Compound & Method & Remark & Result \\
\hline
amorphous AlBOxNy (Al:B = 61:39, O:N = 77:23) & DFT (r2SCAN) & a learned potential made the glass & static dielectric constant ε_0 7.15 \\
amorphous Al64Si24Hf12 oxide & r2SCAN with HSE06's shift & a learned potential made the glass & calculated band gap energy by the Tauc method 6.12 eV; refractive index at a wavelength of 633 nm 1.695 \\
amorphous Ge0.41As0.28Te0.31 & r2SCAN+rVV10 & a learned potential made the glass & dens. 5.357 g/cm3; E-modulus 34.7 GPa; mean coordination number 3.15; average bond length 2.582 angstrom; E_form 0.0942 eV per atom \\
amorphous Si0.39Ta0.38La0.23O2.075 & DFT (r2SCAN) & a learned potential made the glass & static dielectric constant ε_0 12.0 \\
glassy As$_{30}$Ge$_{17}$Te$_{44}$S$_{9}$ & r2SCAN with HSE06's shift & a learned potential made the glass & refractive index at a wavelength of 1550 nm 3.850 \\
amorphous La54Al46 oxide & r2SCAN+rVV10 & a learned potential made the glass & dens. 5.093 g/cm3; E-modulus 91.6 GPa; average cation coordination 5.61; average bond length 2.249 angstrom; E_form -3.52 eV per atom \\
amorphous As0.44Se0.56 & r2SCAN with HSE06's shift & a learned potential made the glass & refractive index at a wavelength of 1550 nm 2.856 \\
amorphous Si0.34Zr0.34Ti0.32O2 & r2SCAN+rVV10 & a learned potential made the glass & dens. 3.777 g/cm3; E-modulus 88.9 GPa; average cation coordination 5.14; average bond length 1.919 angstrom; E_form -3.27 eV per atom \\
amorphous Sc0.4Al0.34Hf0.26O1.63 & DFT (r2SCAN) & a learned potential made the glass & static dielectric constant ε_0 15.6 \\
amorphous Si57H43 at 1.873 g/cm³ & r2SCAN with HSE06's shift & a learned potential made the glass; this method failed a lab check: refractive index & refractive index at a wavelength of 633 nm 3.132 \\
amorphous Ga0.11Ge0.08Sb0.13Se0.68 & r2SCAN+D3 & a learned potential made the glass & E_form -0.252 eV per atom \\
amorphous Ge0.17Sb0.26Se0.57 & r2SCAN with HSE06's shift & a learned potential made the glass; this method failed a lab check: Tauc gap, between like materials & calculated band gap energy by the Tauc method 1.18 eV \\
amorphous Ge0.35Te0.34Se0.31 & r2SCAN with HSE06's shift & a learned potential made the glass; this method failed a lab check: Tauc gap, between like materials & calculated band gap energy by the Tauc method 0.699 eV \\
amorphous Sb29Ge21Te50 & r2SCAN with HSE06's shift & a learned potential made the glass & refractive index at a wavelength of 1550 nm 5.112 \\
amorphous B-H-C-N (29 at.% H, 15 at.% C and 10 at.% N, balance B, density 2.484 g/cm³) & r2SCAN+rVV10 & a learned potential made the glass & E-modulus 354 GPa; mean coordination number 4.74; average bond length 1.648 angstrom; E_form 0.0451 eV per atom; pressure P 25 GPa \\
amorphous Zr0.66Ti0.34O2 & DFT (r2SCAN) & a learned potential made the glass & static dielectric constant ε_0 24.8 \\
amorphous Ge28Ga23Se49 & r2SCAN with HSE06's shift & a learned potential made the glass & refractive index at a wavelength of 1550 nm 3.561 \\
amorphous Ge0.2As0.46Se0.34 & r2SCAN with HSE06's shift & a learned potential made the glass; this method failed a lab check: Tauc gap, between like materials & calculated band gap energy by the Tauc method 1.11 eV \\
amorphous Sb0.27Te0.33Se0.4 & r2SCAN+rVV10 & a learned potential made the glass & dens. 5.482 g/cm3; E-modulus 21.3 GPa; average bond length 2.730 angstrom; E_form -0.0674 eV per atom \\
amorphous Ta75Ti25 oxide & DFT (r2SCAN) & a learned potential made the glass & static dielectric constant ε_0 22.5 \\
amorphous In0.9W0.1O1.65 & DFT (r2SCAN) & a learned potential made the glass & static dielectric constant ε_0 15.8 \\
amorphous Hf64Si29Al7 oxide & r2SCAN+rVV10 & a learned potential made the glass & dens. 7.043 g/cm3; E-modulus 132 GPa; average cation coordination 5.53; average bond length 1.987 angstrom; E_form -3.45 eV per atom \\
amorphous Hf0.58Sr0.3Al0.12O1.64 & r2SCAN+rVV10 & a learned potential made the glass & dens. 7.199 g/cm3; E-modulus 108 GPa; average cation coordination 6.09; average bond length 2.229 angstrom; E_form -3.57 eV per atom \\
amorphous AlSrOxNy (Al:Sr = 65:35, O:N = 69:31) & r2SCAN with HSE06's shift & a learned potential made the glass & calculated band gap energy by the Tauc method 3.82 eV; refractive index at a wavelength of 633 nm 1.848 \\
amorphous Sn37In27Si22Ga14 oxide & r2SCAN with HSE06's shift & a learned potential made the glass & calculated band gap energy by the Tauc method 2.95 eV; refractive index at a wavelength of 633 nm 1.911 \\
amorphous Ge0.4Te0.08Se0.52 & r2SCAN with HSE06's shift & a learned potential made the glass & refractive index at a wavelength of 1550 nm 2.970 \\
amorphous La0.54Ti0.46O1.73 & r2SCAN+rVV10 & a learned potential made the glass & dens. 5.339 g/cm3; E-modulus 91.0 GPa; average cation coordination 6.42; average bond length 2.277 angstrom; E_form -3.61 eV per atom \\
amorphous La0.87Si0.13O1.565 & DFT (r2SCAN) & a learned potential made the glass & static dielectric constant ε_0 23.5 \\
amorphous In0.14Ge0.29Te0.17Se0.4 & r2SCAN with HSE06's shift & a learned potential made the glass & refractive index at a wavelength of 1550 nm 3.504 \\
amorphous Ge0.14Te0.62S0.24 & r2SCAN with HSE06's shift & a learned potential made the glass & refractive index at a wavelength of 1550 nm 4.047 \\
amorphous Al0.35Ti0.07Te0.58O1.825 & r2SCAN+rVV10 & a learned potential made the glass & dens. 4.736 g/cm3; E-modulus 58.8 GPa; average cation coordination 4.16; average bond length 1.880 angstrom; E_form -1.91 eV per atom \\
amorphous Ta65Al27Hf8 oxide & r2SCAN+rVV10 & a learned potential made the glass & dens. 6.783 g/cm3; E-modulus 101 GPa; average cation coordination 5.41; average bond length 1.937 angstrom; E_form -3.11 eV per atom \\